Simulation summary

Task: estimate the r²SCAN+rVV10 result for orthorhombic Ca₂CdSb₂ (calcium cadmium antimonide) (Pnma).
Answer: hole effective mass along the a axis 0.15 m_0, c-axis hole effective mass 0.57 m_0 and effective mass of holes in the b direction 0.58 m_0